Computed values

When BaAgCu₂ (#166) is calculated with r2SCAN, the cell volume per atom is 23 Å³ per atom.

When calcium metastannate (#148) (+1.5% shear strain between [0001] and [1-100]) is calculated with PBEsol (remark: doubtful), the hole conductivity effective mass (directional harmonic mean) is 2.123 m0.

When ordered Zr₂Al₀.₅In₀.₅ (#59) is calculated with r2SCAN, the electronic DOS in a window of about ±0.4 eV centered on the Fermi energy is 0.898 states/eV per atom and the energy relative to the ordered P6̄m2 structure is -4.548 meV/atom.

When tetragonal diplatinum silicide (+2% uniaxial strain along [110]) is calculated with rMS-RPBEl, the electronic DOS in a window of about ±0.2 eV centered on the Fermi energy is 0.310 states/eV per atom, the ⟨v_F⟩ is 8.480 10⁵ m/s, the strain energy is 6.339 meV/atom and the applied uniaxial stress (σ > 0 for tension) is 5.942 GPa.

When CaMnF₆ (#149) is calculated with MACE-MPA-0 (machine-learned potential), the modulus of rigidity (Hill average) is 22.86 GPa, the aggregate Young's modulus Y (VRH) is 58.61 GPa, the C11 is 64.04 GPa, the C12 is 28.99 GPa, the C13 is 33.71 GPa and the C33 is 87.86 GPa.

When CoPd2Sb8 (P-1) is calculated with SevenNet-0 (machine-learned potential) (remark: doubtful: it relaxed to a cell whose proportions differ from the given one's by over 8%), the minimum optical phonon frequency ω_min at the Γ point (imaginary modes negative) is 36.90 1/cm.

We ran r2SCAN on WGaCl6 (F-43m) and found that its cell volume per atom is 28 Å³ per atom.

We ran GLLB-SC on MgHCl (#194) (+0.75% biaxial strain in the (11-20) plane) and found that its calculated band gap is 6.6 eV.

When Sc₄Po₃Te (#221) is calculated with optB88-vdW (remark: without LO-TO splitting), the highest-frequency Γ mode without LO–TO splitting is 181 1/cm.

When MgAl2Se4 (Ama2) is calculated with PBEsol, the m_e* is 0.22 m0.

When MnFeSn (#62) is calculated with r2SCAN, the electronic DOS in a window of about ±0.4 eV centered on the Fermi energy is 0.456 states/eV per atom, the spin polarization near the Fermi level is -39.79 % and the maximum spin magnetic moment on a single atom is 3.766 μ_B.

We ran r2SCAN on SrSbS₄ (#2) and found that its m_e* is 0.56 m0.

When CH7P7O4 (Pc) (-1% biaxial strain in the (100) plane) is calculated with rVV10, the calculated minimum direct energy gap is 1.534 eV.

We ran LDA (VWN) on ordered Cu₃Si₀.₅Ge₀.₅ (#25) (-3% uniaxial strain along [100]) and found that its electronic DOS in a window of about ±0.2 eV centered on the Fermi energy is 0.274 states/eV per atom.

We ran r²SCAN+D3(BJ) on Mg₄S₂I₃Br (#8) (remark: doubtful) and found that its m_e* is 0.43 m0.

We ran PBEsol on Mg2SnO4 (Cmc21) and found that its ΔE_f is -2.3 eV atom⁻¹.